Computed values

- tetragonal YPd2P2 (space group I4/mmm, no. 139): LDA volume 15.7 A^3/atom
- monoclinic Ba4Ir3O10 (space group P2_1/c, no. 14): r²SCAN shear modulus μ 42 GPa, Young's modulus 112 GPa
- trigonal MgAs2O6 (space group P-31m, no. 162): r2SCAN+U net magnetization 0.00 μ_B/atom
- BaPd2Bi2 (space group P21/m): r2SCAN+rVV10 formation enthalpy -0.71 eV/atom